DFT results

rhombohedral AgTcF6 in No. 148
functional: r²SCAN
average volume per atom: 14 Å³ per atom

tetragonal In2VTi3 in No. 123, 10 GPa
functional: GGA-PBEsol
average volume per atom: 16 Å³ per atom